When trigonal CaLaPd2Sb2 in P-3m1 (at the lattice parameters of BaLaPd2Sb2) is calculated with r²SCAN (remark: without LO-TO splitting), the ω_max(Γ) is 178 cm-1. When tetragonal Zn2GaPN4 in I-4 is calculated with r²SCAN+rVV10, the volume per atom is 10.5 Å³/atom. We ran TM on TiO2(B) in C2/m (-0.5% uniaxial strain along [010]) and found that its calculated band gap is 2.86 eV. As measured, unstrained TiO2 (bronze, TiO2(B), C2/m) has a band gap of 3.15 eV. We ran DFT-LDA on YInO3 in R3c and found that its bulk modulus K is 162 GPa.